| compound | symmetry | case | method | remark | result |
|---|---|---|---|---|---|
| Sn2HgS3 | I4/mmm | (110) surface, 11.5 Å film | r2SCAN | - | ionization potential 4.48 eV |
| La<sub>2</sub>Ca<sub>3</sub> | R-3m, rhombohedral | (11-20)-oriented surface, 7.5 Å film | BEEF-vdW | - | density of states within about 0.2 eV of the Fermi level 1.565 states/eV per atom |
| MnBaP<sub>2</sub>Se<sub>8</sub> | P-3, trigonal | (10-10)-oriented surface, 10.5 Å film | PBEsol+DMFT | - | largest lasting moment of a d shell in the paramagnet 3.548 μB; largest instantaneous moment of a d shell 3.746 μB |
| CoO | P63mc | (10-10) surface, 4.7 Å film | r2SCAN | not the ground state | calculated band gap 0.00 eV |